DFT results

When the etch step *HfCl + HCl(g) → *HfCl-Cl + H (on 1 O), where Cl is shared with Hf (HCl splitting its H-Cl bond; once the site has reacted with 1 HCl) on bare monoclinic HfO2(001) (1.06 nm² cell) is calculated with r2SCAN+rVV10 (remark: the surface is metastable, as it has a lower form), the zero-point correction to the activation barrier (from the adsorbed state) is -0.04 eV, the zero-point correction to the transition-state energy (relative to the separated reactants) is 0.01 eV, the zero-point correction to the adsorption energy before reaction is 0.05 eV and the zero-point correction to the reaction energy (from the separated reactants to the product) is 0.15 eV.